Calculated properties

formula & system & method & remark & result \\
\hline
gaseous WCl5(NCO)⁺ & doublet, cation of: pentachloro(isocyanato)tungsten & ωB97X-D3(BJ) & - & net Hirshfeld charge on the W atom 0.65 e; least positive Hirshfeld partial charge among the chlorine atoms 0.00 e; maximum Hirshfeld partial charge among the Cl atoms 0.08 e; Hirshfeld charge on the isocyanato ligand 0.05 e; Hirshfeld spin density on W 0.01; minimum stockholder (Hirshfeld) spin population at an individual Cl atom 0.00 \\
gaseous W(PF3)⁻ & doublet, anion of: (trifluorophosphine)tungsten & ωB97X-D3(BJ) & a ground state's spin is unsure & net Hirshfeld charge on the W atom -0.43 e; net Hirshfeld charge of the PF3 fragment -0.57 e; Hirshfeld spin density on W 1.04; Hirshfeld spin population on the trifluorophosphine ligand -0.04 \\
gaseous WCp(NO)⁻ & quartet, anion of: (cyclopentadienyl)(nitrosyl)tungsten & ωB97X-D3(BJ) & - & net Hirshfeld charge on the W atom 0.01 e; Hirshfeld fragment charge of Cp -0.37 e; Hirshfeld charge on the nitrosyl ligand -0.63 e; Hirshfeld spin density on W 2.62; Hirshfeld ρ$_{spin}$(Cp) 0.42; Hirshfeld spin population on the nitrosyl ligand -0.04 \\
gaseous WO(NH2)⁺ & triplet, cation of: amidooxotungsten & ωB97X-D3(BJ) & a ground state's spin is unsure & net Hirshfeld charge on the W atom 1.07 e; net Hirshfeld charge on the O atom -0.19 e; net charge on the amido ligand from Hirshfeld population analysis 0.12 e; Hirshfeld spin density on W 1.95; Hirshfeld spin density on O -0.02; Hirshfeld spin population ρ$_s$(amido) 0.07 \\
gaseous WH⁺ & quintet, cation of: tungsten monohydride & ωB97X-D3(BJ) & - & net Hirshfeld charge on the W atom 1.02 e; net Hirshfeld charge on the H atom -0.02 e; Hirshfeld spin density on W 3.99; Hirshfeld spin density on H 0.01 \\
gaseous W(CO)2 & name: dicarbonyltungsten & ωB97X-D3(BJ) & - & net Hirshfeld charge on the W atom 0.33 e; Hirshfeld partial charge on each coordinated CO -0.17 e; Hirshfeld spin density on W 1.82; Hirshfeld spin per CO 0.09 \\
gaseous WBr⁺ & quintet, cation of: tungsten monobromide & ωB97X-D3(BJ) & - & net Hirshfeld charge on the W atom 0.85 e; net Hirshfeld charge on the Br atom 0.14 e; Hirshfeld spin density on W 3.93; Hirshfeld spin density on Br 0.07 \\
gaseous WOCl4(OMe2)⁺ & doublet, cation of: tetrachloro(dimethyl ether)oxotungsten & ωB97X-D3(BJ) & - & net Hirshfeld charge on the W atom 0.68 e; Hirshfeld atomic charge of the terminal O on the W centre -0.18 e; least positive Hirshfeld partial charge among the chlorine atoms 0.03 e; maximum Hirshfeld partial charge among the Cl atoms 0.09 e; Hirshfeld charge on the dimethyl ether ligand 0.25 e; Hirshfeld spin density on W 0.01 \\
gaseous WOCl4(AsH3)⁺ & doublet, in loosely held pieces, cation of: (arsine)tetrachlorooxotungsten & ωB97X-D3(BJ) & DFT may falsely share the charge between the ion's pieces & net Hirshfeld charge on the W atom 0.71 e; net Hirshfeld charge on the O atom -0.19 e; least positive Hirshfeld partial charge among the chlorine atoms -0.07 e; maximum Hirshfeld partial charge among the Cl atoms 0.01 e; Hirshfeld spin density on W 0.01; Hirshfeld spin density on O 0.00 \\
gaseous WO2(OiPr)2⁻ & doublet, anion of: diisopropoxodioxotungsten & ωB97X-D3(BJ) & - & net Hirshfeld charge on the W atom 0.63 e; net Hirshfeld charge on each monatomic O ligand of the central W -0.48 e; least positive Hirshfeld charge on one isopropoxo ligand -0.35 e; most positive Hirshfeld charge on one isopropoxo ligand -0.30 e; Hirshfeld spin density on W 0.81; Hirshfeld spin population on each terminal O atom bonded to the central W 0.01 \\
gaseous WSF3 & name: trifluorosulfidotungsten & ωB97X-D3(BJ) & - & net Hirshfeld charge on the W atom 0.74 e; net Hirshfeld charge on the S atom -0.18 e; least positive Hirshfeld partial charge among the fluorine atoms -0.20 e; maximum Hirshfeld partial charge among the F atoms -0.18 e; Hirshfeld spin density on W 0.79; Hirshfeld spin density on S 0.07 \\
gaseous WCl4(OH)⁺ & singlet, cation of: tetrachloro(hydroxo)tungsten & ωB97X-D3(BJ) & - & net Hirshfeld charge on the W atom 0.74 e; least positive Hirshfeld partial charge among the chlorine atoms 0.01 e; maximum Hirshfeld partial charge among the Cl atoms 0.06 e; Hirshfeld charge on the OH ligand 0.07 e \\
gaseous WClBr⁻ & sextet, anion of: bromochlorotungsten & ωB97X-D3(BJ) & a ground state's spin is unsure; the ion may have a lower form & net Hirshfeld charge on the W atom -0.10 e; net Hirshfeld charge on the Cl atom -0.44 e; net Hirshfeld charge on the Br atom -0.46 e; Hirshfeld spin density on W 4.64; Hirshfeld spin density on Cl 0.17; Hirshfeld spin density on Br 0.18 \\
gaseous WCl2(OH)⁻ & triplet, anion of: dichloro(hydroxo)tungsten & ωB97X-D3(BJ) & a ground state's spin is unsure & net Hirshfeld charge on the W atom -0.10 e; Hirshfeld charge per Cl atom -0.33 e; Hirshfeld charge on the OH ligand -0.24 e; Hirshfeld spin density on W 1.78; spin population (Hirshfeld) of each chlorine atom 0.09; Hirshfeld fragment spin population ρ$_{spin}$ of the hydroxo ligand 0.05 \\
gaseous WI6⁻ & doublet, anion of: tungsten hexaiodide & ωB97X-D3(BJ) & - & net Hirshfeld charge on the W atom 0.24 e; least positive Hirshfeld partial charge among the iodine atoms -0.22 e; maximum Hirshfeld partial charge among the I atoms -0.20 e; Hirshfeld spin density on W 0.79; minimum stockholder (Hirshfeld) spin population at an individual I atom 0.03; max. Hirshfeld spin on any one I atom 0.05 \\
gaseous WCl5⁻ & triplet, anion of: tungsten pentachloride & ωB97X-D3(BJ) & - & net Hirshfeld charge on the W atom 0.34 e; least positive Hirshfeld partial charge among the chlorine atoms -0.36 e; maximum Hirshfeld partial charge among the Cl atoms -0.21 e; Hirshfeld spin density on W 1.57; minimum stockholder (Hirshfeld) spin population at an individual Cl atom 0.06; max. Hirshfeld spin on any one Cl atom 0.12 \\
gaseous WCl5(SMe2) & name: pentachloro(dimethyl sulfide)tungsten & ωB97X-D3(BJ) & - & net Hirshfeld charge on the W atom 0.44 e; least positive Hirshfeld partial charge among the chlorine atoms -0.19 e; maximum Hirshfeld partial charge among the Cl atoms -0.10 e; Hirshfeld charge on the dimethyl sulfide ligand 0.28 e; Hirshfeld spin density on W 0.74; minimum stockholder (Hirshfeld) spin population at an individual Cl atom -0.01 \\
gaseous WO2(NH2)2⁺ & doublet, cation of: diamidodioxotungsten & ωB97X-D3(BJ) & - & net Hirshfeld charge on the W atom 0.94 e; Hirshfeld charge per O atom -0.27 e; lowest Hirshfeld group charge among the amido ligands 0.14 e; highest Hirshfeld charge on an NH2 ligand 0.45 e; Hirshfeld spin density on W -0.05; spin population (Hirshfeld) of each oxygen atom 0.02 \\
gaseous WF6(NHMe2)⁻ & doublet, in loosely held pieces, anion of: (dimethylamine)hexafluorotungsten & ωB97X-D3(BJ) & - & net Hirshfeld charge on the W atom 0.70 e; least positive Hirshfeld partial charge among the fluorine atoms -0.29 e; maximum Hirshfeld partial charge among the F atoms -0.22 e; Hirshfeld spin density on W 0.78; minimum stockholder (Hirshfeld) spin population at an individual F atom 0.00; max. Hirshfeld spin on any one F atom 0.06 \\
gaseous WO2(OH)2⁻ & doublet, anion of: dihydroxodioxotungsten & ωB97X-D3(BJ) & - & net Hirshfeld charge on the W atom 0.56 e; net Hirshfeld charge on each monatomic O ligand of the central W -0.49 e; q$_{min}$ (Hirshfeld, one OH ligand) -0.29 e; highest net Hirshfeld charge of any hydroxido ligand -0.28 e; Hirshfeld spin density on W 0.84; Hirshfeld spin population on each terminal O atom bonded to the central W 0.01 \\
gaseous WO(OH)⁻ & triplet, anion of: hydroxooxotungsten & ωB97X-D3(BJ) & a ground state's spin is unsure & net Hirshfeld charge on the W atom -0.21 e; Hirshfeld atomic charge of the terminal O on the W centre -0.50 e; Hirshfeld charge on the OH ligand -0.29 e; Hirshfeld spin density on W 2.03; Hirshfeld spin population ρ$_{spin}$ of the single-atom O substituent on the central W -0.04; Hirshfeld fragment spin population ρ$_{spin}$ of the hydroxo ligand 0.01 \\
gaseous WO2(NMe2) & name: (dimethylamido)dioxotungsten & ωB97X-D3(BJ) & - & net Hirshfeld charge on the W atom 0.72 e; Hirshfeld charge per O atom -0.38 e; Hirshfeld group charge q(NMe₂) 0.04 e; Hirshfeld spin density on W 0.99; spin population (Hirshfeld) of each oxygen atom 0.01; Hirshfeld α − β electron population of the N(CH₃)₂ fragment 0.00 \\
gaseous W(CO)(PH3)⁻ & doublet, anion of: carbonyl(phosphine)tungsten & ωB97X-D3(BJ) & - & net Hirshfeld charge on the W atom -0.43 e; Hirshfeld charge on the CO ligand -0.48 e; net Hirshfeld charge of the phosphine fragment -0.09 e; Hirshfeld spin density on W 0.85; Hirshfeld spin population on the carbonyl ligand 0.03; Hirshfeld spin population on the PH₃ ligand 0.11 \\
gaseous WCl2Br3⁺ & singlet, cation of: tribromodichlorotungsten & ωB97X-D3(BJ) & - & net Hirshfeld charge on the W atom 0.56 e; Hirshfeld charge per Cl atom 0.02 e; Hirshfeld charge per Br atom 0.14 e \\